Simulation summary

Calculations on germanium on the aluminum site next to calcium on the aluminum site in corundum (alumina) (charge -1, spin 1/2, about C3 symmetry, nucleus: Al with 6 O at 1.85 to 2.00 Å, 3.54 Å from the atom with the most spin, mean of 3 alike) with PBEsol on HSE06 geometries (remark: this charge is never the stable one) yield a ²⁷Al C_Q of -3.74 MHz and a Voronoi atomic spin population ρ of 0.002 electrons.
With HSE06, we obtain for an As vacancy near the interface of Al₀.₂₅Ga₀.₇₅As strained in-plane to the GaAs(001) lattice (3.5 Å into the GaAs from interface 1, at a site bonded to 4 Ga) (remark: one site in one model; this method missed its lab check; includes rebonding) a total mass-weighted displacement, +1/-1 of 16.5 amu^½ Å.
With rev-vdW-DF2, we obtain for the reaction Al(CH3)2Cl* → Al(CH3)2* + Cl* on Al/Ni-terminated NiAl(110) precovered with 7.5 Cl per nm² (0.94 nm² cell) (remark: this method missed its lab check on clean surfaces' barriers; no saddle was found on the path) a maximum energy along the proposed reaction path, relative to the gas-phase reactant of 0.62 eV and a coverage-induced shift of the proposed path's energy maximum (vs. clean surface, gas-phase reference) of 1.57 eV.
Calculations on nitrogen on the oxygen site next to indium on the hafnium site in monoclinic hafnium oxide (P2₁/c) (charge +3, spin 1/2, on the O site with 3 Hf at a mean 2.08 Å, about C1 symmetry, nucleus: N with 2 O at 1.34 to 1.37 Å and 2 Hf at 2.43 to 2.58 Å, part of the defect and with the most spin) with HSE06 yield a nitrogen-14 hyperfine interaction tensor eigenvalue closest to zero of 0.39 MHz, a ¹⁴N A-tensor eigenvalue of intermediate magnitude of 2.03 MHz, an A(¹⁴N) principal value (largest in magnitude) of 124 MHz and a core spin-polarisation contribution to the ¹⁴N Fermi contact term of -40.5 MHz.
With PBE0-D3(BJ)/SMD//B3LYP-D4 with no outer waters, we obtain for the aqueous conversion of [Ti(C2O4)(H2O)4]⁺ (octahedral, doublet, ligand bound by 2 carboxyl O) to [Ti(C2O4)(H2O)5]⁺ (pentagonal bipyramidal, doublet, ligand bound by 2 carboxyl O) (balanced by liquid water; ligand, in any protonation state: oxalate) (remark: not checked against measurements) a change in standard Gibbs free energy at 25 °C of 16.2 kJ mol⁻¹.
With HISS, we obtain for an O vacancy near the interface of HfO2/SiO2 on Si(001) (model 2) (0.3 Å into the amorphous HfO2 from interface 3, the second interface of SiO2 with HfO2, at a site bonded to 3 Hf) (remark: one site in one model; one charge is only metastable; the defect moves or rebonds away from this site; not converged with the cell's size; a lower structure may be missing; the same calculation in HSE06 missed its lab check) an energy of the +2/+1 charge transition level above the valence-band maximum of silicon of 3.34 eV.
With r²SCAN+rVV10, we obtain for a vacuum-separated HfO₂ (001) slab containing 6 cation planes and constructed from the antipolar orthorhombic structure (space group Pbca) (indexed on a 10.0 × 5.2 × 5.0 Å cell, bare, doped with 2 Al for Hf and 1 O vacancy per 52 Å² cell, dopants in the second cation layer) (remark: this method missed its lab check; includes a move of the O vacancy to the surface; the doped film is only metastable with the dopants in the middle) an energy of segregation from the centre of the film (negative if exothermic) of -0.930 eV per Al.
With harmonic transition-state theory on rev-vdW-DF2, we obtain for the reaction Rh(C2H4)2(acac)* → Rh(CH3C(O)CHC(CH2)O)(C2H4)2* + H* on Rh(111) precovered with 5.7 NH per nm² (1.57 nm² cell, acac: acetylacetonate) (remark: this method missed its lab check on clean surfaces' barriers; the barrier may be far too high, as the path may not begin at the reactant's lowest pose; may be too fast, as any rise to the separated fragments isn't counted) a log10(k_1/s⁻¹), forward step, T = 200 °C of 0.5, a log10(k_1/s⁻¹), forward step, T = 300 °C of 2.3 and a log10(k_1/s⁻¹), forward step, T = 400 °C of 3.5.
With HSE06, we obtain for Ti on Ga's site in β-Ga2O3 (C2/m) (charge 0, spin 1/2, on the Ga site with 6 O at a mean 2.00 Å, about Cs symmetry, nucleus: Ti with 6 O at 1.96 to 2.14 Å, part of the defect and with the most spin) (remark: transition-metal guests' couplings missed their lab check; the orbital term is left out, and may be large) an A_dip(⁴⁷Ti) (A∥ = A_iso + 2A_dip) of 17.4 MHz.
Calculations on interstitial F atom at an edge-type threading dislocation (a-type) in gallium nitride (P6₃mc) (Burgers vector 1/3⟨11-20⟩, line along [0001], glide plane (1-100), core structure: 8 ring, one defect per 10.4 Å of line) with dielectric-dependent r²SCAN hybrid on r²SCAN geometries (remark: the same calculation in r2SCAN missed its lab check in Si; the clean core has a lower form, which was corrected for; the core shifts or is rebuilt, so it depends on the defects' spacing) yield a binding energy to the dislocation in charge state -1 (positive = attractive) of 3.99 eV.
Calculations on sodium on the aluminum site in wurtzite aluminum nitride (P6₃mc) (charge -1, spin 1/2, about Cs symmetry, nucleus: Al with 4 N at 1.88 to 1.90 Å, 4.57 Å from the atom with the most spin, mean of 2 alike) with HSE06 (remark: the isotropic part lacks core polarization) yield a ²⁷Al Fermi contact coupling A_iso of 0.56 MHz and a b(²⁷Al) = (A_∥ − A_iso)/2 of 1.36 MHz.
With PBEsol, we obtain for wurtzite GaN with Ca on 4.17% of the cation sites and Ge on 4.17% of the cation sites (stress-free, one quasi-random Ga44Ca2Ge2N48 cell, uniform polarization reversal through the layered hexagonal structure) (remark: not checked against measurements) a polarization reversal barrier of 438.3 meV per formula unit, an energy difference between the reversed and initial states at fixed dopant positions of 1.6 meV per formula unit and a ½ΔP on switching, c-axis component of 131.8 μC cm⁻².